Simulation summary

binary-encounter-Bethe (BEB) theory on Hartree-Fock orbitals with an ωB97M-V threshold predicts that gaseous Si(OH)(OEt)3 (name: triethoxy(hydroxy)silane) (remark: not checked against measurements) has a total electron-impact ionization cross section at 100 eV of 23.6 Å², a total electron-impact ionization cross section at 200 eV of 19.5 Å², a total electron-impact ionization cross section at 500 eV of 11.8 Å² and a total electron-impact ionization cross section at 1000 eV of 7.23 Å². rev-vdW-DF2 gives the reaction Al(iPr-amd)(CH3)2* → Al(iPr-amd)(CH3)* + CH3* on Al-terminated θ-CuAl2(001) (iPr-amd: N,N'-diisopropylacetamidinate) (remark: the barrier may be too low, as DFT didn't follow the whole path) a Al-C distance in the transition state (breaking bond) of 2.56 Å, a magnitude of the transition state's imaginary frequency (rigid slab) of 72 cm-1, a net Bader charge on the adsorbate in the transition state of -0.59 e and a zero-point correction to the forward barrier of 0.03 eV. rev-vdW-DF2 gives Zr in place of one Al atom in the top plane of the Al/Ir-terminated IrAl(110) surface a height of Zr above the clean surface's top atoms of 0.15 Å, a displacement of Zr from the lattice site of 0.15 Å, a distance from Zr to the nearest Ir of 2.71 Å, a distance from Zr to the nearest Al of 3.00 Å, a Bader charge of Zr of 1.59 e and a largest displacement of a host atom of 0.10 Å. LAK on r2SCAN geometries gives an O atom (bonded to 4 In; 2.48 Å from the defect) at interstitial H (charge -1; as H on metal; nearest metals In at 1.8 Å, In at 1.9 Å, In at 2.6 Å, Zn at 3.2 Å and In at 3.6 Å) in InGaZnO$_{4}$ (amorphous, quench rate = 270 K/ps) (remark: such values missed their lab check; a learned potential made the glass; usually not the lowest form at this charge; the sign means little, as η is near 1) a quadrupole coupling C_Q of ¹⁷O of -2.35 MHz. r2SCAN+rVV10 gives a free-standing (111) film of 5 cation layers cut from cubic P-43m HfO2 (at +1.5% biaxial strain, bare, held to its symmetry) (remark: not checked against measurements; keeps its phase only while its symmetry is held) a surface energy (mean of both faces, relative to the equally strained crystal) of 1.61 J/m2, an energy relative to the bulk monoclinic (P21/c) phase without strain of 625.0 meV per cation, an energy above the lowest structure found for this film of 57 meV per cation and a vacuum level at the polarization's positive face minus that at its negative face of 0.05 eV. r2SCAN+rVV10 predicts that the reaction [CH3O3S]* + Ru(EtCp)2 → EtCp* + [CH3O3S]Ru(EtCp) (Ru(EtCp)2 = bis(ethylcyclopentadienyl)ruthenium) at a full inhibitor layer of methanesulfonic acid (bound by MeSO3H + NH2* → CH3SO3* + NH3; 3.4 per nm²), less one molecule per cell, on amorphous Si3N4 with 4.3 NH2 and 4.3 NH per nm² (1.16 nm² cell) (remark: not checked against measurements; from a constrained structure, not a true saddle; its edge-sharing tetrahedra may be unusually reactive; one patch of a glass that a learned potential made; the slab has a lower form) has a transition-state energy (relative to the separated reactants) of 4.51 eV and an activation barrier (from the adsorbed state) of 5.39 eV. ωB97X-D3(BJ) predicts that the transition state of the gas-phase oxidative addition Rh(acac)(cod) + Si2H6 → Rh(SiH3)2(acac)(cod) (singlet path; acac: acetylacetonate, cod: 1,5-cyclooctadiene) has a magnitude of the imaginary frequency of 134 cm-1 and a total Hirshfeld charge on the first reactant's atoms of 0.13 e. RPBE//rev-vdW-DF2 predicts that the reaction Rh(acac)* + H* → Rh* + Hacac* on Al/Rh-terminated RhAl(110) (Hacac: acetylacetone (enol), acac: acetylacetonate) (remark: a much lower path may exist; an earlier saddle may be higher) has an activation barrier from the separately adsorbed reactants of 1.20 eV. r2SCAN predicts that an In atom (bonded to 6 O; to 5 O without the defect; 2.76 Å from the defect) at an O vacancy holding two H (charge +2; as one H on metal and a hydroxyl; the missing O was bonded to 2 In and 2 Zn; nearest metals In at 2.0 Å, Zn at 2.5 Å, In at 2.8 Å, Zn at 3.1 Å and Zn at 3.5 Å) in amorphous In-Ga-Zn oxide (In:Ga:Zn = 1:1:2) (remark: not checked against measurements; a learned potential made the glass; without the cell's charged background, about 0.2 eV higher per unit of positive charge; with the core hole its sign may differ) has an initial-state In 1s binding-energy shift (relative to its element's mean in the defect-free film) of 0.59 eV and an initial-state In 1s binding-energy shift (relative to the same atom without the defect) of 0.44 eV. detailed balance with unit sticking on optB88-vdW//rev-vdW-DF2 predicts that SiH$_{3}$OC(CH$_{3}$)(CHC(CH$_{3}$)(O)) on Ru(10$\bar{1}$1) (remark: the same calculation in rev-vdW-DF2 missed its lab check on binding energies; a lower, chelated state may have been missed; some starts fell apart, so it may be short-lived) has a log10 of the desorption rate constant in s⁻¹ (200 °C) of 5.1, a log10 of the desorption rate constant in s⁻¹ (300 °C) of 7.3 and a log10 of the desorption rate constant in s⁻¹ (400 °C) of 8.7. HSE06 on r2SCAN+rVV10 geometries predicts that polar orthorhombic (Pca21) HfO$_{2}$ with Ti on 6.25% of the cation sites (clamped to the polar phase's (111) plane at +3% biaxial strain, in its own lowest orientation, one quasi-random Hf30Ti2O64 cell) (remark: not checked against measurements) has a theoretical band gap (counting any defect levels) of 4.71 eV. ωB97M-V//ωB97X-D3(BJ) gives the gas-phase dissociation Pd(allyl)H → Pd(allyl) + H (remark: not checked against measurements) a bond dissociation energy at 0 K of 2.67 eV. rev-vdW-DF2 gives an adsorbed Ru monomer on the half-monolayer (2×1) phase of O on W(110) (O in threefold hollow sites) (remark: the same calculation in r2SCAN+rVV10 missed its lab check on barriers; the adatom is metastable, as it's lower once it enters or rearranges the surface) a hopping diffusion barrier in the easiest direction of 1.046 eV and a hopping diffusion barrier in the second easiest direction of 1.336 eV. r2SCAN+rVV10//rev-vdW-DF2 gives CH$_{2}$C adsorbed on the Ir(111) surface precovered with 7.8 × 10^14 O atoms/cm² (1.03 nm² cell) (remark: the same calculation in rev-vdW-DF2 missed its lab check on clean surfaces) a formation energy (against CH4(g) and H2(g)) of 2.45 eV and a change in adsorption energy from the clean surface (positive if weaker) of 1.04 eV. B2GP-PLYP-D3(BJ)//ωB97X-D3(BJ) gives the gas-phase dissociative electron attachment e⁻ + AgCp → Ag⁻ + Cp (remark: not checked against measurements) a thermochemical threshold energy at 0 K of 0.47 eV. r2SCAN+rVV10 predicts that magnesium-doped HfO$_{2}$, monoclinic P21/c polymorph, 3.12% cation-site substitution, 1.56% of O sites vacant as compensation (clamped to the polar phase's (111) plane at -1% biaxial strain, in its own lowest orientation, one quasi-random Hf31MgO63 cell) (remark: the monoclinic phase is strongly distorted) has a mean Bader charge of Mg of 1.77 e, a mean Bader charge of Hf of 2.73 e and a mean Bader charge of O of -1.37 e. RPBE-D3//r2SCAN+rVV10 predicts that B2H6 adsorbed on hydroxylated bixbyite Y2O3(111), with 3.1 bridging OH per nm² (coverage 0.52 per nm², intact) (remark: not checked against measurements; at best metastable, as a reacted form is lower in r2SCAN+rVV10) has an adsorption energy (negative if bound) of -0.49 eV. PBE0-D3(BJ) on r2SCAN+rVV10 geometries predicts that the reaction Si-O + H2 → Si-H + H-O of one molecule with one Si-O bond in fluorosilicate glass (SiOF) with 7% F (modelled as Si36F8O68) (at one 1.62 Å bond picked for a low transition state, with the attacked Si bonded to 1 F and 3 O, and the leaving O to 2 Si at an angle of 122° to the bond) (remark: the glass is a bond-switching model) has a theoretical gap of the cell at Γ (before the molecule comes) of 8.41 eV, a theoretical gap of the cell at Γ (with the molecule beside it, before it reacts) of 8.45 eV, a theoretical gap of the cell at Γ (at the transition state) of 7.91 eV and a theoretical gap of the cell at Γ (in the product) of 8.42 eV. HSE06 (relaxed in HSE06) gives interstitial fluorine in amorphous gallium zinc oxide (Ga:Zn = 5:1) (at a site where it rests at charge -1 as a fluoride ion, with F bonded to Ga at 1.96 Å, Ga at 2.06 Å, Fermi level at the conduction band minimum, against ½F2) (remark: a learned potential made the glass; not checked against measurements; one site in one model) a formation energy (charge -1) of -3.88 eV. LAK on r2SCAN geometries gives an O atom (bonded to 3 In and 1 Ga; 2.92 Å from the defect) at interstitial H (charge -1; as a hydroxyl; nearest metals Zn at 2.3 Å, In at 2.6 Å, In at 2.7 Å, In at 3.0 Å and In at 3.0 Å) in amorphous indium gallium zinc oxide with an atomic ratio of In:Ga:Zn = 2:1:1 (remark: such values missed their lab check; a learned potential made the glass; it may ionize in a larger cell; metals trap two of the electrons, and in HSE06 such forms are almost never as stable as charge +1) a quadrupole coupling C_Q of ¹⁷O of -2.07 MHz. r2SCAN+rVV10 predicts that one Mo adatom on 2% biaxially tensile-strained free-standing monolayer 1H-MoS$_{2}$ with two S vacancies, one on each face, as near as they can be (where it lands) has a Bader charge of Mo of 0.38 e, a Hirshfeld moment of Mo of 0.00 μB, a net spin moment of 0 μB, a shortest Mo-Mo distance of 2.39 Å and a shortest Mo-S distance of 2.62 Å. HSE06 predicts that SnZn$_{5}$La$_{2}$ [Cmcm, orthorhombic] (r2SCAN structure, axes a < c < b) has a mean Fermi velocity of 4.84 ×10⁵ m/s. rev-vdW-DF2//r2SCAN+rVV10 gives the reaction RuO4 → RuO4 (which only trades O with the surface, and is left with no bond to it) on amorphous SiO$_{2}$ with 4.1 Si-CH$_{3}$ groups/nm² (1.45 nm² cell) (remark: r2SCAN+rVV10 missed its lab check on barriers; a lower path may exist; may include the release of crowding strain; one patch of a glass that a learned potential made; the saddle may be that of another motion; the slab may have a lower form) a transition-state energy (relative to the separated reactants) of 1.99 eV. r2SCAN ΔSCF gives an In atom (neighbours O at 2.03, 2.08, 2.12, 2.33 and 2.36 Å; nearest metal In at 3.28 Å) in amorphous indium gallium zinc oxide with an atomic ratio of In:Ga:Zn = 3:2:1 (defect-free, quenched sample 1) (remark: not checked against measurements; a learned potential made the glass) a core-level In 3d binding-energy shift (relative to its element's mean in the defect-free film) of 0.28 eV. PBE0-D3(BJ)//ωB97X-D3(BJ) predicts that the gas-phase abstraction Co(tmeda)Cl2 + H → Co(CH3N(CH3)CH2CHN(CH3)CH3)Cl2 + H2 (tmeda: tetramethylethylenediamine) (remark: the same calculation in ωB97M-V missed its lab check on activation energies; spin-contaminated; part of the path wasn't followed, so the barrier may be higher) has an activation enthalpy at 298 K (from separated reactants, triplet path) of 17.0 kJ/mol. scalar-relativistic ωB97M-V gives an isolated pair of neutral C and Bi atoms (lowest electronic state found, relative to the separate atoms) (remark: not checked against measurements; lacks spin-orbit coupling, which matters here) an interaction energy (0.8 Å apart) of 170.0 eV, an interaction energy (0.9 Å apart) of 106.5 eV, an interaction energy (1 Å apart) of 67.48 eV, an interaction energy (1.1 Å apart) of 42.43 eV, an interaction energy (1.2 Å apart) of 25.93 eV and an interaction energy (1.3 Å apart) of 14.97 eV. HSE06 predicts that interstitial Ta (Ta$_\text{i}$) diffusion in zinc-blende Si$_{0.5}$Ge$_{0.5}$ (an ordered alloy, path: the lowest for long-range travel, charge 0) (remark: a change of spin could lower the barrier; not checked against measurements) has a lowest principal value of the saddle's elastic dipole less the ground state's orientation average (positive if it expands the crystal) of 7.4 eV, a middle principal value of the saddle's elastic dipole less the ground state's orientation average (positive if it expands the crystal) of 7.4 eV and a highest principal value of the saddle's elastic dipole less the ground state's orientation average (positive if it expands the crystal) of 7.7 eV. r2SCAN gives an intrinsic (111) stacking fault in compositionally disordered zinc-blende Cd$_{0.917}$Zn$_{0.083}$Te (without segregation) an expansion normal to the fault of 0.018 Å. CCSD(T)//ωB97X-D3(BJ) predicts that the gas-phase dissociation SiCl2(NHMe2) → SiCl2 + HNMe2 (remark: not checked against measurements) has a bond dissociation energy at 0 K of 1.22 eV. rev-vdW-DF2 gives CHC(CF$_{3}$)O adsorbed on the Rh(211) surface a net Bader charge on the adsorbate of -0.64 e, a work function change on adsorption (one adsorbate per 1.07 nm²) of 0.45 eV and a highest harmonic wavenumber of the adsorbate of 2995 cm-1. r2SCAN + Boltzmann transport with a constant mean free path predicts that PbInRh$_{3}$S$_{2}$ [R$\bar{3}$m, rhombohedral] (r2SCAN structure) (remark: this method missed its lab check; a component's sign depends on the scattering that is assumed; the bands' parts of the mean Hall coefficient nearly cancel, so unequal scattering could change even its sign; so anisotropic that a polycrystal's value can lie far from the mean) has an ordinary weak-field Hall coefficient at 295 K (negative if electron-like) (field along a) of 22.2 ×10⁻¹⁰ m³/C, an ordinary weak-field Hall coefficient at 295 K (negative if electron-like) (field along c) of -16.4 ×10⁻¹⁰ m³/C and an ordinary weak-field Hall coefficient at 295 K (negative if electron-like) (averaged over directions) of 9.35 ×10⁻¹⁰ m³/C. LAK on r2SCAN geometries gives an O atom (neighbours Ga at 1.84 Å (which has 4 O), In at 2.08 Å (6 O), In at 2.10 Å (5 O); 2.47 Å from the defect) at an O vacancy (charge 0; the missing O was bonded to 3 In and 1 Ga; nearest metals Ga at 1.7 Å, In at 2.0 Å, In at 2.5 Å, In at 2.7 Å and In at 3.2 Å) in amorphous InGaO_x (In/Ga = 1/1) (remark: such values missed their lab check; a learned potential made the glass; it may ionize in a larger cell) a quadrupole coupling C_Q of ¹⁷O of 4.98 MHz and a field-gradient asymmetry η of 0.22.